Calculated properties

r2SCAN+rVV10//rev-vdW-DF2 gives Rh(acac)(cod) adsorbed on Rh(100) (acac: acetylacetonate, cod: 1,5-cyclooctadiene) (remark: the same calculation in rev-vdW-DF2 missed its lab check on binding energies; some starts fell apart, so it may be short-lived) a harmonic free energy of adsorption at 10 Pa (200 °C) of -2.55 eV, a harmonic free energy of adsorption at 10 Pa (300 °C) of -2.22 eV and a harmonic free energy of adsorption at 10 Pa (400 °C) of -1.91 eV.
r²SCAN predicts that the complex formed by a Ga substitutional on Mg and an interstitial H atom in MgO (charge -2, C3v symmetry, local vibrational mode: the highest of 2) has an isotope shift of the harmonic wavenumber (D in place of the defect's H) of -499.8 cm-1 and a harmonic H/D wavenumber ratio (D in place of the defect's H) of 1.396.
r2SCAN + T-matrix and Boltzmann transport predicts that a Ta substitutional on Al in cubic AlP (charge +2, no free-carrier scattering, 1e20 defects/cm³) (remark: this method missed its lab check on dopants that give free carriers; the defect's scattering is probably a little low) has a mean phonon-defect scattering rate from the force-constant change alone (1 THz) of 0.15 ns⁻¹, a mean phonon-defect scattering rate from the force-constant change alone (1.5 THz) of 0.83 ns⁻¹, a mean phonon-defect scattering rate from the force-constant change alone (2 THz) of 2.9 ns⁻¹, a mean phonon-defect scattering rate from the force-constant change alone (3 THz) of 20 ns⁻¹, a mean phonon-defect scattering rate from the force-constant change alone (4 THz) of 53 ns⁻¹ and a mean phonon-defect scattering rate from the force-constant change alone (6 THz) of 64 ns⁻¹.
HSE06-D3(BJ) on r2SCAN+rVV10 geometries predicts that a bilayer of GaSe-type Ga2SSe (S-Ga-Ga-Se from the bottom) on GaS in AbbA CaaC stacking (sites lettered from the bottom, anions in capitals, strained to a common lattice) (remark: not checked against measurements) has an electrostatic potential step (vacuum above minus below) of 216.4 mV.
r2SCAN+rVV10 predicts that the band of the bend of OH bonded to Si (mixed with the Si-O stretch of OH bonded to Si; motion of the slab's own bonds; the 2nd highest in wavenumber of 3 such; one mode per cell) at the reacting site after the step Ta-O-H* + HfCl4 → Ta-O-HfCl3* + HCl (earlier: TaCl5 binds at O-H and loses Cl as HCl, then H2O replaces the grafted group's Cl with OH, releasing HCl (four times)) on α-cristobalite SiO2(101) with 4.9 single silanols per nm² (1.6 nm² cell) (remark: the product may have lower forms) has a share of the named motion in the band of 45 %.
rev-vdW-DF2 gives Ta((CH3)3CN)(N(CH3)2) adsorbed on Al-terminated Al3Ta(110) precovered with 17.2 Al per nm² (1.4 nm² cell) (remark: the surface itself rearranges) a shortest bond from adsorbate Ta to surface Al of 2.67 Å, a shortest bond from adsorbate N to surface Al of 1.95 Å, a longest C-C bond length within the adsorbate of 1.54 Å, a longest Ta-N bond length within the adsorbate of 2.15 Å and a longest C-N bond length within the adsorbate of 1.52 Å.
binary-encounter-Bethe (BEB) theory on Hartree-Fock orbitals with an ωB97M-V threshold gives gaseous Mo(MeCp)(CO)2 (name: dicarbonyl(methylcyclopentadienyl)molybdenum) (remark: not checked against measurements; its ionization threshold is unsure) a total electron-impact ionization cross section at 8 eV of 0.157 Å².
one-shot HSE06 on r2SCAN+rVV10 orbitals and geometries gives an isolated slab with 6 metal-atom layers built from bulk P42/nmc ZrO2 in the (101) orientation (indexed on a 3.6 × 3.6 × 5.2 Å cell, 1×2 cell, bare, doped with 1 Si for Zr per 91 Å² cell, dopants in the outermost cation layer) (remark: the same calculation in r2SCAN+rVV10 missed its lab check) a segregation energy from the film's middle (negative if favorable) of -0.304 eV per Si.
transition-state theory on r2SCAN+rVV10 with PBEsol's prefactor predicts that an isolated Bi adatom at the A-type step (square microfacet) of Ru(0001) (remark: this method missed its lab check on barriers; the slab's magnetism may be an artefact) has a rate per path of hopping on the terrace (25 °C) of 3.9e+09 s⁻¹, a rate per path of hopping on the terrace (100 °C) of 1.2e+10 s⁻¹ and a rate per path of hopping on the terrace (250 °C) of 4.6e+10 s⁻¹.
r²SCAN predicts that polar orthorhombic HfO2 (space group 29) with cation-site Be at 3.12% and compensating O vacancies on 1.56% of the O sublattice ((111) film at 0% biaxial strain, one quasi-random Hf31BeO63 cell, uniform polarization reversal through the tetragonal structure) (remark: the same calculation in r2SCAN+rVV10 missed its lab check; the tetragonal structure is distorted; real films switch at far lower fields) has an intrinsic coercive field from the path's steepest slope (forward) of 15.2 MV/cm and an intrinsic coercive field from the path's steepest slope (backward) of 13.5 MV/cm.
r²SCAN predicts that Zr on Al's site in MgAl2O4 spinel (Fd-3m) has a Bader charge of the Zr atom (defect charge +1) of 2.66 e, a Bader charge of the Zr atom (defect charge 0) of 2.13 e and a Bader charge of the Zr atom (defect charge -1) of 1.60 e.
r2SCAN-D4/SMD//B3LYP-D4 gives Si-Ge bond oxidation by H2O2 + HF in water (SiGe, cluster model SiH2(OH)-GeH3) (3 further explicit waters, etchant at 1 mol/L, its parts already together, multistep oxidation) (remark: this method missed its lab check) a Gibbs energy of the reactant complex relative to the separated reactants (25 °C) of 12.6 kJ/mol, a Gibbs energy of the first transition state relative to the separated reactants (Si-O forms and 5 H transfers, 25 °C) of 51.1 kJ/mol, a Gibbs energy of the intermediate relative to the separated reactants (adduct, 25 °C) of 31.7 kJ/mol, a Gibbs energy of the second transition state relative to the separated reactants (Ge-O forms, Si-Ge breaks, O-O breaks and 3 H transfers, 25 °C) of 50.7 kJ/mol and a Gibbs energy of the product complex relative to the separated reactants (25 °C) of -446.1 kJ/mol.
rev-vdW-DF2 predicts that the surface reaction Ni(CO)4(a) → Ni(CO)3(a) + CO(a) on Si-terminated NiSi2(111) with Cl preadsorbed at 7.8 atoms nm⁻² (1.15 nm² cell) (remark: this method missed its lab check on clean surfaces' barriers; no saddle was found on the path) has an energy of the proposed path's top above the adsorbed reactant of 1.29 eV, an energy of the proposed path's top relative to the gas-phase reactant of 1.01 eV and an energy of the proposed path's top less that on the clean surface, both relative to the gas of 0.94 eV.
rev-vdW-DF2 gives H2 adsorbed on (110)-oriented, Al/Ir-terminated IrAl after prior adsorption of 2.9 N(CH3)2 per nm² (1.02 nm² cell) (remark: this method missed its lab check on clean surfaces) an adsorption energy (negative if bound) of -0.08 eV.
r²SCAN predicts that an O atom (of a hydroxyl; neighbours Ga at 1.89 Å (which has 5 O), Ga at 1.90 Å (4 O); H at 1.002 Å; 1.0 Å from the defect) at interstitial H (charge -1; as a hydroxyl; nearest metals Ga at 2.3 Å, Ga at 2.4 Å, Ga at 2.6 Å, Ga at 2.7 Å and Ga at 2.8 Å) in amorphous mixed oxide of indium, gallium and zinc in the atomic proportions 1:4:1 (remark: such values missed their lab check; a learned potential made the glass; metals trap two of the electrons, and in HSE06 such forms are almost never as stable as charge +1; includes a lasting rearrangement of the glass) has a quadrupole coupling C_Q of ¹⁷O of 5.77 MHz and a field-gradient asymmetry η of 0.46.
r²SCAN gives an O atom (of a hydroxyl; neighbours Ga at 2.05 Å (which has 5 O), Zn at 2.15 Å (4 O), In at 2.33 Å (5 O); H at 0.972 Å; 0.97 Å from the defect) at interstitial H (charge +1; as a hydroxyl; nearest metals Ga at 2.4 Å, Zn at 2.6 Å, In at 2.7 Å, Ga at 3.2 Å and Zn at 3.3 Å) in InGaZnO4 in a low-density amorphous state at 4.75 g/cm³ (remark: not checked against measurements; a learned potential made the glass; includes a lasting rearrangement of the glass; without the cell's charged background, about 0.2 eV higher per unit of positive charge; with the core hole its sign may differ) an initial-state O 1s binding-energy shift (relative to its element's mean in the defect-free film) of 0.93 eV and an initial-state O 1s binding-energy shift (relative to the same atom without the defect) of 1.58 eV.
RPBE + harmonic transition-state theory on rescaled r2SCAN geometries and vibrations gives interstitial P diffusion in PtAl2 (Fm-3m, no. 225) (at rest P takes a site of Pt and pushes that atom out) (remark: not checked against measurements; the lowest interstitial has a host atom off its site, which may take a high barrier to reach; in the undisturbed crystal it would dissolve less, bind to vacancies much more strongly and perhaps move faster; reaching this path from the most stable site may cost more) a log10 of the diffusivity in m²/s (100 °C) of -31.9, a log10 of the diffusivity in m²/s (400 °C) of -20.6, a log10 of the diffusivity in m²/s (800 °C) of -15.4, an activation energy of diffusion (Arrhenius slope at 400 °C) of 1.88 eV and a log10 of the diffusion prefactor D0 in m²/s (400 °C) of -6.5.
ωB97X-D3(BJ) predicts that the transition state of the gas-phase protolysis NbCl5 + CH3CH2OH → Nb(CH3CH2O)Cl4 + HCl (singlet path) has a H-Cl distance (forming bond) of 1.44 Å and a H-Cl Mayer bond order (forming bond) of 0.65.
RPBE//rev-vdW-DF2 gives the surface reaction TiI4(ads) + SiI3(ads) → TiI3(ads) + SiI4(ads) on Si/Ti-terminated Ti5Si3(0001) (remark: the program warned about an electronic state; the barrier may be far too high, as the path may not begin at the reactant's lowest pose) an activation barrier from the separately adsorbed reactants of 3.10 eV.
r2SCAN+rVV10 with HSE06 band edges gives interstitial H in 2H-MoTe2 (P63/mmc) a transition level above valence band (+1/0) of 0.99 eV and a transition level below conduction band (+1/0) of 0.20 eV.
HSE06 predicts that an O vacancy with added 2 H near the interface of SiO2 on the polar faces of 4H-SiC (3.1 Å into the amorphous SiO2 from interface 1, the Si face, (0001), of 4H-SiC against SiO2) (remark: one site in one model; the passivant doesn't stay bonded at the defect; this method missed its lab check) has an isotropic Si-29 hyperfine coupling of the atom with the most spin (charge state +3) of -1016.5 MHz.
r2SCAN on HSE06 geometries predicts that the complex formed by a C substitutional on Al and a Zn substitutional on Al in sapphire (Al2O3) (charge -1, spin 1/2, about C1 symmetry, nucleus: Zn with 6 O at 1.92 to 2.20 Å, part of the defect, 2.84 Å from the atom with the most spin) has a quadrupole coupling eQVzz/h of ⁶⁷Zn of 17.6 MHz and a net spin on the atom (in its Voronoi cell) of 0.001 electrons.
CCSD(T)//ωB97X-D3(BJ) gives gaseous Al(OEt)3 (name: triethoxoaluminium) (remark: not checked against measurements) a vertical ionization energy of 10.31 eV, an adiabatic ionization energy of 9.50 eV, an adiabatic electron affinity of 0.17 eV and an anion vertical detachment energy of 1.30 eV.
LDA predicts that Ruddlesden-Popper Sr5Ti4O13 with 2 Zr for Ti in 2 formula units (lowest arrangement found, stress-free, space group Cc, the ideal Ruddlesden-Popper cell's axes a ≤ b) (remark: the same calculation in PBEsol on the r2SCAN+rVV10 structure missed its lab check) has an optical permittivity along a of 5.45, an optical permittivity along b of 5.45 and an optical permittivity along c of 5.33.